Calculated properties

At the PBEsol at r2SCAN's lattice level, the N self-interstitial (N(i)) in AlN (charge -3, Cs symmetry) shows a shortest N–Al bond length at the defect of 1.792 angstrom.